DFT results

[HSE06 ΔSCF on r2SCAN+rVV10 geometries] hydroxylated (0001) slab of wurtzite ZnO (bridging OH: 5.6 nm⁻²), surface Zn atom (bonded to 4 O, and to O of the adsorbate; 1.1 Å below the adsorbate-free surface's top heavy atom) beside the adsorbed product of the step OH* + CF3COOH → O2CCF3* + H2O, coverage 0.92 per nm² (remark: its lab check passed, but had no case like this; the slab has an unscreened polarization field; the slab's own field lowers the top's lines by roughly 0.2 eV against the substrate's; its calibration, in a metal, may not carry over; the product may have lower forms): EB(Zn 2p3/2) (adsorbate-free surface E_vac = 0, calibrated to one experimental line) = 1024.62 eV
[PBEsol ΔSCF on r2SCAN+rVV10 geometries] bare a-InGaZnO4, surface Zn atom (bonded to 3 O, and to Br of the adsorbate; 1.5 Å below the adsorbate-free surface's top heavy atom; one of 2 alike) beside reacted HBr (split into Br (on Zn) and H (on O)), coverage 0.86 per nm² (remark: its lab check passed, but had no case like this; one small patch, and a learned potential made the glass; its calibration, in a metal, may not carry over; other products may be lower): EB(Zn 2p3/2) (adsorbate-free surface E_vac = 0, calibrated to one experimental line) = 1027.34 eV